BaSrSc$_{4}$S$_{4}$Se$_{4}$ [C222] by AM05 (remark: doubtful: it includes the strain energy of another functional's geometry) -> formation energy referenced to the Cccm phases of BaSc$_{2}$S$_{2}$Se$_{2}$ and SrSc$_{2}$S$_{2}$Se$_{2}$ 1.199 meV atom⁻¹